* PaKRb2Se4 in P2/m: r2SCAN+rVV10 b-axis electron effective mass 2.8 m_e
* CaNaGeBr5 in C2/c: r2SCAN+rVV10 electron effective mass in a direction tilted 7 degrees from the c axis 0.87 m_e, effective mass of electrons at an angle of 7° to the normal of the (100) plane 2.2 m_e, b-axis electron effective mass 2.8 m_e
* ScTb2K3S6 in C2/m: r2SCAN+rVV10 b-axis electron effective mass 0.55 m_e, electron effective mass along a direction 5° from [100] 0.58 m_e, electron effective mass in a direction tilted 5 degrees from the perpendicular to the ab plane 0.87 m_e
* Ag2MgMn2O6 in R-3: r2SCAN+U effective mass of electrons in the (001) plane 1.6 m_e, electron effective mass along the c axis 2.7 m_e
* C4H9Br3FMnN in P2_1: r2SCAN+rVV10 electron effective mass along a 6.1 m_e, b-axis electron effective mass 45 m_e
* VBa2O4 in P2_1/c: r2SCAN+U b-axis electron effective mass 3.8 m_e, electron effective mass along a 30 m_e
* Cu5AgF12 in P-1: r²SCAN m_e* at 8° from b 6.4 m_e, electron effective mass along a direction 8° from [100] 42 m_e
* Rb2MnCl5 in I4mm: r2SCAN+U+rVV10 effective mass of electrons in the (001) plane 2.5 m_e
* TlZnSO4Cl in P2_1/c: r²SCAN electron effective mass along a direction 3° from [100] 0.61 m_e, electron effective mass in a direction tilted 3 degrees from the perpendicular to the ab plane 0.87 m_e, b-axis electron effective mass 1.8 m_e
* Nb6SI9 in P-1: r2SCAN+rVV10 m_e* (9° from [111]) 5.0 m_e, electron effective mass along a direction 12° from [100] 23 m_e
* BaP2TeO8 in R32: r²SCAN effective mass of electrons in the (001) plane 4.4 m_e, electron effective mass along the c axis 3.1 m_e
* Bi2Ag2Na3Rb in Pm: r2SCAN+rVV10 b-axis electron effective mass 0.15 m_e, m_e* (10° from [101]) 0.18 m_e, m_e* along [10−1] 0.27 m_e
* ZnK6O4 in P6_3mc: r²SCAN effective mass of electrons in the (001) plane 0.49 m_e, electron effective mass along the c axis 0.54 m_e
* La2OSe2 in Pnma: r2SCAN+rVV10 b-axis electron effective mass 0.44 m_e, electron effective mass along the c axis 0.61 m_e, electron effective mass along a 1.4 m_e
* C11H12N4 in P-1: r2SCAN+rVV10 effective mass of electrons (12° from the normal to the a–c plane) 2.1 m_e, electron effective mass along a direction 8° from [100] 3.9 m_e, effective electron mass along c* 20 m_e
* PaBiS4 in P2/m: r2SCAN+rVV10 electron effective mass along the c axis 1.6 m_e, b-axis electron effective mass 2.1 m_e
* RhZnCa2O6 in C2/m: r²SCAN effective mass of electrons at an angle of 17° to the normal of the (100) plane 1.4 m_e, electron effective mass in a direction tilted 17 degrees from the c axis 2.4 m_e, b-axis electron effective mass 2.6 m_e
* Sr2PbMnCl8 in P2/m: r2SCAN+U+rVV10 b-axis electron effective mass 0.77 m_e, electron effective mass in a direction tilted 5 degrees from the c axis 1.3 m_e, effective mass of electrons at an angle of 5° to the normal of the (100) plane 7.6 m_e
* TaLi3SeS3 in R3m: r2SCAN+rVV10 effective mass of electrons in the (001) plane 1.9 m_e, electron effective mass along the c axis 1.8 m_e
* AuLa4O4I3 in Amm2: r2SCAN+rVV10 electron effective mass along a 0.53 m_e, b-axis electron effective mass 1.3 m_e, electron effective mass along the c axis 1.3 m_e
* C7H6BNO3 in P2_1/c: r2SCAN+rVV10 effective mass of electrons at an angle of 21° to the normal of the (100) plane 2.2 m_e, b-axis electron effective mass 6.3 m_e, m_e* (7° from [10−1]) 34 m_e
* Zn2InTaN4 in Pmn21: r²SCAN electron effective mass along a 0.48 m_e, electron effective mass along the c axis 0.59 m_e, b-axis electron effective mass 0.61 m_e
* Cs2Cu2ZrSe4 in C222: r2SCAN+rVV10 electron effective mass along a 0.44 m_e, electron effective mass along the c axis 0.59 m_e, b-axis electron effective mass 1.3 m_e
* PbCs2Br3F in Immm: r2SCAN+rVV10 b-axis electron effective mass 0.10 m_e, electron effective mass along a 2.3 m_e, electron effective mass along the c axis 40 m_e